tetragonal manganese mononitride (MnN) (I4/mmm), under biaxial strain of -1% in the (001) plane
functional: PET-OMat-S (machine-learned potential)
volume: 8.3 Å³ per atom

tetragonal CaCu2GeSe4 (I-4)
functional: SOGGA
remark: doubtful: it includes the strain energy of another functional's geometry
formation energy from the elements: -0.50 eV/atom

orthorhombic Cs2Ag2HfSe4 (C222)
functional: vdW-DF3-opt1
remark: doubtful: it includes the strain energy of another functional's geometry
formation energy from the elements: -1.02 eV/atom

1T-platinum disulfide (P-3m1), +1.12% [1-100]/[0001] shear strain
functional: vdW-DF-cx
remark: doubtful: it relaxed to a cell whose proportions differ from the given one's by over 8%
strain energy per atom: 0.336 meV atom⁻¹
shear stress component: 0.557 GPa

Mg2Ge (Pnma), +1.6% biaxial strain in the (001) plane, other dimensions held
functional: r2SCAN
mean density of states in a window of roughly ±0.4 eV centred on E_F: 0.154 states/eV per atom
strain energy per atom: 4.096 meV atom⁻¹
average in-plane stress (tensile positive): 2.065 GPa

triclinic C14H6Mn2O6 (P-1)
functional: HSE06+D3
maximum first-shell H–neighbour separation r_max: 1.079 Å

rhombohedral lanthanum yttrium oxide (LaYO3) (R-3), under biaxial strain of +1.5% in the (11-20) plane
functional: PBEsol
volume: 15.9 Å³ per atom

tetragonal Na2AlH5 (P4/mmm)
functional: N12
lowest q = 0 optical phonon frequency ν_opt (minus sign if imaginary): -443.7 cm-1
mean electronic dielectric constant ε_∞: 2.999
static refractive index n(0) averaged over directions: 1.732

CdHgZn4Te6 (P3m1)
functional: Stillinger-Weber (force field)
Hill shear modulus: 19.39 GPa
VRH Young's modulus: 51.45 GPa
second-order elastic constant C11: 81.66 GPa
second-order elastic constant C12: 38.42 GPa
second-order elastic constant C13: 32.91 GPa
second-order elastic constant C33: 74.76 GPa

orthorhombic Ba2AgAuIn (Pmmn)
functional: PET-MAD-S 1.6 (machine-learned potential)
volume: 31.2 Å³ per atom

orthorhombic CdHg2S2Se (Cmc21), at a pressure of 4.5 GPa
functional: HSE06
theoretical band gap: 0.95 eV

hexagonal Cd3PdGa3Sn2 (P-62m), at the lattice parameters of Mg3PdGa3Sn2
functional: PBEsol
mean nearest-neighbour distance: 2.697 Å
average distance from the Cd site to its first coordination shell: 2.716 Å

CdBe2S2Se (R3m)
functional: PBEsol
lowest q = 0 optical phonon frequency ν_opt (minus sign if imaginary): 56.59 cm-1

monoclinic Cs2Rb2AuBr2Cl (P2/m)
functional: PET-OMat-S (machine-learned potential)
Hill shear modulus: 5.53 GPa
VRH Young's modulus: 14.11 GPa
Hill-averaged Poisson ratio: 0.276
longitudinal wave velocity of the polycrystalline aggregate: 2.185 km s⁻¹
transverse sound velocity v_t of the polycrystalline aggregate: 1.216 km s⁻¹
θ_D^el: 112.5 K

cubic Ba2InBiO6 (Fm-3m)
functional: PBE0-1/3
theoretical band gap: 2.13 eV

tetragonal CrIr4 (I4/m)
functional: SevenNet-l3i5 (machine-learned potential)
lowest q = 0 optical phonon frequency ν_opt (minus sign if imaginary): 100.8 cm-1

tetragonal Fe2NiSn (P4/mmm)
functional: PBEsol+DMFT
largest long-lived d-shell local moment in the paramagnetic state: 2.126 μ_B
largest equal-time local magnetic moment of any d shell: 2.493 μ_B

hexagonal vanadium ditelluride (VTe2) (P63mc)
functional: HSE06
max. atomic spin moment m_s: 1.815 μ_B

orthorhombic Ni5Si (Cmmm)
functional: OFR2
magnetization M: 0.20 Bohr magnetons per atom

rhombohedral MgGa2SiO6 (R3)
functional: r2SCAN
strong-absorption onset (α = 10 μm⁻¹): 5.665 eV
power reflection coefficient at 589 nm: 9.085 %
n at 589 nm: 1.863
k (589 nm): 0.000
n at 193 nm: 2.144
k (193 nm): 0.247

orthorhombic carbon tetrafluoride (CF4) (Cmc21), at a pressure of 3 GPa
functional: HSE06+D3
maximum first-shell C–neighbour separation r_max: 1.325 Å
relative change in volume ΔV/V_0: -19.92 %

tetragonal Y2PdMn3Sn4 (P-4m2)
functional: PET-OMat-S (machine-learned potential)
bulk elastic modulus: 62 GPa

monoclinic Ca2ZnSb2 (C2/m), under biaxial strain of +2% in the (010) plane
functional: r2SCAN
maximum first-shell Zn–neighbour separation r_max: 3.140 Å
perpendicular strain ε_⊥ along the (010) normal: -1.001 %

rhombohedral Ba4SSe3 (R-3m)
functional: HSE06
theoretical band gap: 2.90 eV